Simulation summary

Rb2Rh4P3 in No. 139 by DFT-r2SCAN → net moment 0.00 μB per atom
CaSnI4 in No. 51 by DFT-r2SCAN (remark: or more) → electron mass in the heaviest direction 50 mₑ
Sc2BeZn3 in No. 166 by DFT-r2SCAN → net moment 0.00 μB per atom
Mg4PdPt3 in No. 123 by DFT-PBEsol → resistivity at 300 K 3.3 μΩ cm
berlinite-type gallium phosphate by DFT-r2SCAN → energy of formation -2.31 eV per atom [lab value: formation enthalpy -1413 kJ/mol (trigonal)]
Li6BeO4 in No. 137, temperature: 300, bands: hse06, carriers: holes, doping: 19 by r²SCAN's bands fitted to HSE06's (with spin-orbit coupling) → band gap of the bands used, in HSE06 with spin-orbit coupling 7.14 eV
BaMn2As2 in I4/mmm by DFT-r2SCAN → mean electron mass 0.38 electron masses
PbSb2O6-type strontium metaantimonate in No. 162 by DFT-r2SCAN → hole mass in the heaviest direction 8.21 mₑ, holes' distance to the next band at their edge 0.42 eV, electrons' least distance to the next band, among the states near their edge 2.89 eV, holes' least distance to the next band, among the states near their edge 0.09 eV, distance from the electrons' edge to the other spin's 0.00 eV, distance from the holes' edge to the other spin's 0.00 eV
Cs3Ag3P2 in No. 166, temperature: 300 by Boltzmann equation in r²SCAN → mean lattice thermal conductivity at 300 K by the Boltzmann equation in r2SCAN 0.62 W/(m K), lattice thermal conductivity in its worst direction at 300 K by the Boltzmann equation in r2SCAN 0.56 W/(m K), ratio of the best direction's lattice thermal conductivity to the worst's at 300 K by the Boltzmann equation in r2SCAN 1.17
InHfS2 in R-3m by r²SCAN+rVV10 → highest plasma frequency of any direction 5.30 eV, difference between the highest and the lowest plasma frequency 3.91 eV
ThRu2SiC in No. 63 by DFT-r2SCAN → volume 15.8 Å³ per atom
Ca2NiHg in No. 63 by DFT-r2SCAN → density 5.58 g/cm³, cohesive energy 2.61 eV/atom, states at Fermi level 0.693 per eV per atom
KSmTe2 in No. 166 by r²SCAN+rVV10 → energy of formation -1.67 eV per atom
LuScAl2O6 in No. 26 by DFT-r2SCAN → density 6.39 g/cm³, energy above competing phases 31 meV/atom, cohesive energy 6.84 eV/atom
Mg2PtTe2I4 in No. 164 by vdW-DF3-opt2 → net moment 0.00 μB per atom
antimony trichloride (SbCl3) in No. 148 by r²SCAN+D4 → density 2.73 g/cm³ [lab value: SbCl3 (Pnma): density 3.14 g/cm³ (from unit cell)]